Computed values

When a bilayer of α-In2Se3-type Al2Te3 (fourfold side down) midway between AbBcA BaAcB and AbBcA CbBaC stacking (stacking listed bottom to top, anions in uppercase) is calculated with HSE06-D3(BJ) on r2SCAN+rVV10 geometries (remark: not checked against measurements; rough, as the gap is nearly or fully closed; sensitive to the layer spacing, which this method didn't relax), the energy relative to AbBcA BaAcB stacking is 32.25 meV per unit cell.